crystal	space group	system	theory	remark	electron affinity [eV]
HgSeTeZn	Pmn2_1	(010) slab, t_film = 8.7 Å	N12-SX	doubtful: this k-mesh is coarse for a metal	3.51
Cd2S4SeZn3	Imm2	(100) slab, t_film = 5.9 Å	r2SCAN+rVV10	-	3.82
CdPSSe2	C2/m	2D form, 1L	r2SCAN+D3(BJ)-ATM	-	3.96
SeTe2	P6_3mc	2D form, 1L	HISS+SOC	doubtful	5.19